DFT results

With LDA, we obtain for a sheet of Ti2Te3S an electronic DOS in a window of about ±0.2 eV centered on the Fermi energy of 0.654 states/eV per atom.